DFT results

Q: What does MACE-MPA-0 (machine-learned potential) give for Li2SiTe3 in Imm2?
A: The ΔH_f is -0.5 eV/atom.

Q: What does RPA@r2SCAN give for tetragonal Nb2Ru3 in I4/mmm, #139?
A: The ΔH_f is -0.1 eV/atom.

Task: estimate the PET-OMat-S (machine-learned potential) result for cubic NbRu2Mg in Fm-3m, #225.
Answer: ΔH_f -0.2 eV/atom

Q: What does SCAN give for cubic NaBaP in F-43m, #216?
A: The ΔH_f is -0.9 eV/atom.

Task: estimate the SevenNet-0 (machine-learned potential) result for hexagonal TaWIr6 in P-6m2, #187.
Answer: ΔH_f -0.5 eV/atom

Q: What does MS1 give for tetragonal Pb2Ca2SbBiSe in I4mm, #107 (remark: doubtful: it includes the strain energy of another functional's geometry)?
A: The ΔH_f is -0.6 eV/atom.

Q: What does mBEEF give for Nb2RuAg3 in P63/mmc?
A: The ΔH_f is 0.5 eV/atom.

Task: estimate the DFT (PBEsol) result for orthorhombic Li2Ba2AsBi in Ama2, #40.
Answer: ΔH_f -0.9 eV/atom

Q: What does r2SCAN meta-GGA give for Fr2PtH4 in I4/mmm?
A: The ΔH_f is -0.4 eV/atom.

Task: estimate the DFT-LDA result for orthorhombic PbMgSe2 in Amm2, #38 (remark: doubtful: it includes the strain energy of another functional's geometry).
Answer: ΔH_f -0.7 eV/atom

Task: estimate the r2SCAN meta-GGA result for tetragonal ordered CoGa0.8Al0.2 in P4/mmm, #123.
Answer: ΔH_f -0.3 eV/atom

Q: What does r2SCAN+D4 give for tetragonal carbon dioxide (CO2) in P42/mnm, #136?
A: The ΔH_f is -1.4 eV/atom.

Q: What does MACE-MPA-0 (machine-learned potential) give for Ti4ReCo in Cmmm?
A: The ΔH_f is -0.3 eV/atom.

Q: What does DFT-LDA give for trigonal Al3InS4F4 in P3m1, #156?
A: The ΔH_f is -2.0 eV/atom.

Q: What does GAM give for CaPdSi2Ge in I4mm (remark: doubtful: it relaxed to a cell whose proportions differ from the given one's by over 8%)?
A: The ΔH_f is -0.3 eV/atom.

Task: estimate the HSE06 hybrid DFT result for monoclinic Ta5W2 in C2/m, #12.
Answer: ΔH_f -0.1 eV/atom